| compound | symmetry | case | method | vacuum work function [eV] |
|---|---|---|---|---|
| Ta3S5 | P1, no. 1 | (10-1) facet, outermost layer 5 S, subsurface 5 Ta, 5 S and Ta | r²SCAN | 5.95 |
| ScCo6Ge6 | P-62m, no. 189 | (10-11) facet, outermost layer Sc, subsurface Ge | r²SCAN | 3.56 |
| W2Rh3Zn | P4/mmm, no. 123 | (101) facet, outermost layer WRh, subsurface RhZn | r²SCAN | 4.28 |
| ordered BeSn0.5Ge0.5P2 | I-4, no. 82 | (101) facet, outermost layer P, subsurface Be | r²SCAN | 5.38 |
| LaPtZn3 | Cmcm | (001) surface, ending in LaPtZn over 2 Zn | r²SCAN | 3.42 |
| Tb2Al3Si2 | C2/m, no. 12 | (001) facet, outermost layer a half-occupied layer of Al, subsurface Al and Tb | r²SCAN | 4.44 |
| ScFeC2 | P4/nmm, no. 129 | (111) facet, outermost layer C, subsurface ScC | r²SCAN | 3.85 |
| Cr5Si3B | P63/mcm | (0001) surface, ending in Cr (out of Cr2B) over Cr3Si3 | r²SCAN | 3.82 |